G0W0@ωB97X-D3(BJ)//ωB97X-D3(BJ) run on gaseous SnCl3(NHtBu), name: (tert-butylamido)trichlorotin (remark: not checked against measurements) finished: negative of the energy of occupied level 8 relative to vacuum, counted from the highest, degenerate levels grouped = 13.7 eV, negative of the energy of occupied level 9 relative to vacuum, counted from the highest, degenerate levels grouped = 14.4 eV, negative of the energy of occupied level 10 relative to vacuum, counted from the highest, degenerate levels grouped = 14.7 eV, negative of the energy of occupied level 11 relative to vacuum, counted from the highest, degenerate levels grouped = 15.7 eV, negative of the energy of occupied level 12 relative to vacuum, counted from the highest, degenerate levels grouped = 16.5 eV, negative of the energy of occupied level 13 relative to vacuum, counted from the highest, degenerate levels grouped = 17.3 eV
r2SCAN run on amorphous InGaZnO_x (In/Ga/Zn molar ratio 5/1/6), O atom (bonded to 4 In; 3.17 Å from the defect) at an O vacancy (charge 0; the missing O was bonded to 2 In and 2 Zn; nearest metals In at 1.7 Å, Zn at 1.7 Å, In at 2.4 Å, Zn at 2.7 Å and Zn at 3.1 Å) (remark: such values missed their lab check; a learned potential made the glass) finished: ¹⁷O C_Q = -3.44 MHz, η (EFG) = 0.65